Calculated properties

Si7C3 (space group I-4m2), neutral Si vacancy (site 2 of 4), 50-atom cell, C-rich by PET-OMat-S (machine-learned potential) -> E$_{form}$ -2.8 eV
(11$\bar{2}$0)-oriented ZnCuIrSr surface (space group No. 160), 8.6 Å film by HSE06 hybrid DFT -> electronic DOS in a window of about ±0.2 eV centered on the Fermi energy 0.341 states/eV per atom
Sc6ReO12 (space group R-3), (11-20) surface, 9.2 Å film by r2SCAN meta-GGA -> largest on-site spin moment 0.460 μB
(11$\bar{2}$0)-oriented Sr$_2$CN$_2$F$_2$ surface (space group No. 164), 4.0 Å film by DFT-LDA -> calculated minimum direct band gap 3.100 eV
CrO$_2$F$_2$ (space group No. 14), Se substitutional on O (site 1 of 2), 1 in 16 by r²SCAN+rVV10 (remark: doubtful: a label or description may not fit the structure that was computed) -> a-axis lattice constant 8.009 Å, cell length b 4.297 Å, lattice constant c 8.388 Å, avg. dopant–NN distance 2.110 Å, change in cell volume per atom 5.092 %
CdZn2S2Se (space group R3m), neutral Zn vacancy (next to 4 S), 24-atom cell, from the pure elements by MS-B86bl (remark: doubtful: the cell isn't fully relaxed) -> E$_{form}$ 3.6 eV
Ag$_3$PS$_4$ (space group No. 31), Au substitutional on P, 1 in 4 by r2SCAN meta-GGA -> average bond length at the dopant site (4 nearest neighbors) 2.386 Å, change in cell volume per atom -0.536 %
LiAg4Zn4 (space group I4/mmm) by HSE06 hybrid DFT -> cell volume per atom 16 Å³ per atom